Calculated properties

crystal  case  theory  remark  ΔE_ads relative to the clean surface (positive = weaker adsorption) [eV]
RhH(CO)4 on H-precovered Rh(111) (9.9 H/nm²)  lateral cell area: 1.01 nm²  optB88-vdW//rev-vdW-DF2  the same calculation in rev-vdW-DF2 missed its lab check on clean surfaces; an adsorbed state may be short-lived; it may split as it lands; a bond is so stretched that an adsorbate may be little more than its pieces  0.27
Cu(dmap)2 adsorbed on Al-terminated θ-CuAl2(001) precovered with 2.7 CH3CH(CH2)CH3 per nm²  1.83 nm² cell, dmap: 1-dimethylamino-2-propoxide  optB88-vdW//rev-vdW-DF2  the same calculation in rev-vdW-DF2 missed its lab check on clean surfaces; the surface itself rearranges; the layer rearranges into a higher form than its reference, and a lower one may exist; a bond is so stretched that an adsorbate may be little more than its pieces; the search may have missed a lower arrangement of the layer; the clean surface was searched harder than the layer; it binds differently on the clean surface  0.47
SiH3SiHSiH3 adsorbed on Ru/Si-terminated CsCl-type RuSi(110) precovered with 3.1 PF3 per nm²  0.97 nm² cell  r2SCAN+rVV10//rev-vdW-DF2  the same calculation in rev-vdW-DF2 missed its lab check on clean surfaces; an adsorbate has partly split; an adsorbed state may be short-lived; a bond is so stretched that an adsorbate may be little more than its pieces  1.20
Ir(EtCp)(cod) adsorbed on Ir(211) precovered with 7.7 O per nm²  1.82 nm² cell, cod: 1,5-cyclooctadiene  optB88-vdW//rev-vdW-DF2  the same calculation in rev-vdW-DF2 missed its lab check on clean surfaces; an adsorbate's ring lies on the surface, and has nearly left its metal; it binds differently on the clean surface  1.55